Simulation summary

* La5Ga2(100) (space group Ibam), 7.9 Å thick film: HSE06 hybrid DFT work function 3.46 eV
* U2N3 (space group P-3m1), (0001) surface, 11.3 Å film: r2SCAN meta-GGA work function 4.08 eV
* TaPd2 (space group Immm), (010) surface, 5.8 Å film: HISS work function 4.29 eV
* BaNiSn(001) (space group P2_13), 13.7 Å thick film: HSE06 hybrid DFT work function 2.94 eV
* Ag4In5(100) (space group C2/m), 15.0 Å thick film: HSE06 hybrid DFT work function 4.14 eV
* ZrAg4(001) (space group Immm), 14.5 Å thick film: r2SCAN meta-GGA work function 3.42 eV
* TiRu, (110)-oriented slab, ~9 Å thick, outermost Ti replaced by Al: DFT (PBEsol) work function 4.70 eV
* TiIr3(10-11) (space group P6_3/mmc), 9.6 Å thick film: r2SCAN+SOC work function 4.74 eV
* RhPt2Al3(110) (space group P4/mmm), 6.2 Å thick film: HSE06 hybrid DFT work function 4.98 eV
* Pt2Pd4In(001) (space group C2/m), 12.5 Å thick film: mBEEF work function 5.42 eV
* ScNbRuRh (space group F-43m), (110) surface, 11.2 Å film: DFT-LDA work function 4.00 eV
* Hg2NbF6(10-10) (space group P-31m), 8.7 Å thick film: DFT (PBEsol) work function 6.55 eV
* HfZrSbAs(11-20) (space group P-3m1), 5.8 Å thick film: rev-vdW-DF2 work function 4.31 eV
* SrScSb(100) (space group P4/nmm), 11.3 Å thick film: DFT (PBEsol) work function 3.29 eV
* ZrGa2Al(100) (space group I-4m2), 7.7 Å thick film: HISS work function 4.40 eV
* Cr6Rh5Pt(001) (space group Immm), 11.2 Å thick film: DFT (PBEsol) (remark: doubtful) work function 4.77 eV
* VPt4Pd2(110) (space group C2/m), 7.0 Å thick film: optPBE-vdW work function 5.29 eV
* CrWCN(11-20) (space group P3m1), 7.0 Å thick film: DFT (PBEsol) work function 4.69 eV
* PtAu (space group P63/mmc), (10-10) surface, 9.7 Å film: HISS (remark: doubtful) work function 5.48 eV
* Mg3Sc4Ru(110) (space group P4/mmm), 11.4 Å thick film: HSE06 hybrid DFT work function 3.45 eV
* Ta3W2Mo(100) (space group P2/m), 8.4 Å thick film: DFT (PBEsol) work function 3.97 eV
* Hf3Mn2Ir (space group P4/mmm), (101) surface, 12.0 Å film: HSE06 hybrid DFT work function 3.42 eV
* W3Mo2 (space group R-3m), (0001) surface, 9.1 Å film: r2SCAN meta-GGA work function 4.06 eV
* V3Ru (space group Fm-3m), (110) surface, 6.3 Å film: HISS work function 4.85 eV
* RhCo2(100) (space group P4/nmm), 3.9 Å thick film: HSE06 hybrid DFT (remark: doubtful) work function 4.28 eV
* CaMgGa2Al, (100)-oriented slab, ~11 Å thick: HISS work function 3.97 eV
* Pd8AuZn2 (space group C2/m), (100) surface, 13.1 Å film: r2SCAN+SOC work function 4.74 eV
* Hf6CuAs2(10-10) (space group P-62m), 19.0 Å thick film: DFT (PBEsol) work function 3.89 eV
* Sr2Ag2Ge (space group C2/c), (010) surface, 8.9 Å film: r2SCAN meta-GGA work function 2.88 eV
* Pt2PdCu3 (space group P4/mmm), (110) surface, 7.7 Å film: DFT (PBEsol) work function 5.30 eV
* Mg3Ru (space group I4/mmm), (100) surface, 4.1 Å film: r2SCAN meta-GGA work function 3.24 eV
* CaZrIr2(110) (space group P4/mmm), 11.4 Å thick film: r2SCAN meta-GGA work function 3.71 eV